{"formula": "fluorinated monoclinic HfO2(001), with 7.6 bridging F per nm²", "case": "F atom (bonded to Mo; F-Mo 1.80 Å; one of 2 alike) of intact adsorbed MoF6, coverage 0.95 per nm²", "xc": "HSE06 ΔSCF on r2SCAN+rVV10 geometries", "remark": "not checked against measurements; one of several forms of this termination; the surface is metastable, as it has a lower form; partly dissociated, with a bond stretched by over 18%; at best metastable, as a reacted form is lower; less sure, as electrons probably drifted into a level that the hole pulls down", "F 1s core-level shift (CLS) from the line of F bound to Mo in gas-phase MoF6 [eV]": -1.14}